{"formula": "Gd–Ce co-doped polar o-phase Hf0.5Zr0.5O2 (Pca2_1) with Gd on 6.25% and Ce on 3.12% of cation sites, compensated by vacancies on 1.56% of O sites", "case": "fully relaxed, one Zr15Hf14Gd2CeO63 SQS, uniform shift-across (SA) switching path through Pbcm, O passing through the cation planes", "xc": "r²SCAN+rVV10", "anion switching displacement relative to the cations (mean) [angstrom]": 0.721, "effective charge of an anion over its travel [e]": -2.04}
{"formula": "wurtzite GaN with Zn on 4.17% of the cation sites and Hf on 4.17% of the cation sites", "case": "stress-free, one quasi-random Ga44Zn2Hf2N48 cell, uniform polarization reversal through the layered hexagonal structure", "xc": "r²SCAN+rVV10", "anion switching displacement relative to the cations (mean) [angstrom]": 1.270, "effective charge of an anion over its travel [e]": -2.97}
{"formula": "Si-alloyed polar Pca2₁ ZrO2 with Si on 6.25% of cation sites", "case": "-1% biaxially strained (001) film, disorder represented by a single Zr30Si2O64 SQS, concerted polarization flip, polar and spacer layers exchanging roles", "xc": "r²SCAN+rVV10", "anion switching displacement relative to the cations (mean) [angstrom]": 0.450, "effective charge of an anion over its travel [e]": -1.99}
{"formula": "polar Pca2₁ ZrO2 with cation-site fractions of 3.12% In and 3.12% Ta", "case": "0 GPa, one Zr30InTaO64 quasirandom supercell, spatially uniform +P to −P switching, tetragonal pathway", "xc": "r²SCAN+rVV10", "anion switching displacement relative to the cations (mean) [angstrom]": 0.574, "effective charge of an anion over its travel [e]": -1.97}
{"formula": "polar Pca2₁ HfO2 with cation-site fractions of 6.25% Lu and 6.25% Nb", "case": "zero external stress, one special quasi-random Hf28Lu2Nb2O64 cell, domain-wall-free switching with interchange of the spacer and polar layers", "xc": "r²SCAN+rVV10", "anion switching displacement relative to the cations (mean) [angstrom]": 0.573, "effective charge of an anion over its travel [e]": -1.96}
{"formula": "polar orthorhombic (Pca21) ZrO2 with Ni on 9.38% of the cation sites and compensating vacancies on 4.69% of the O sites", "case": "stress-free, one quasi-random Zr29Ni3O61 cell, uniform polarization reversal through the tetragonal structure", "xc": "r²SCAN+rVV10", "anion switching displacement relative to the cations (mean) [angstrom]": 0.425, "effective charge of an anion over its travel [e]": -2.01}
{"formula": "polar orthorhombic (Pca21) ZrO2 with Ge on 6.25% of the cation sites", "case": "(001) film at 0% biaxial strain, one quasi-random Zr30Ge2O64 cell, uniform polarization reversal with oxygen crossing the cation planes, through Pbcm", "xc": "r²SCAN+rVV10", "anion switching displacement relative to the cations (mean) [angstrom]": 0.801, "effective charge of an anion over its travel [e]": -2.03}
{"formula": "Lu-doped polar orthorhombic HfO2 (Pca2₁) with Lu on 6.25% of cation sites and charge-compensating vacancies on 1.56% of O sites", "case": "zero external stress, one special quasi-random Hf30Lu2O63 cell, domain-wall-free switching with interchange of the spacer and polar layers", "xc": "r²SCAN+rVV10", "anion switching displacement relative to the cations (mean) [angstrom]": 0.545, "effective charge of an anion over its travel [e]": -1.94}